Simulation summary

crystal & symmetry & method & net spin moment [Bohr magnetons per atom] \\
\hline
Ta2V3Ru & R-3m, rhombohedral & r2SCAN+rVV10 & 0.00 \\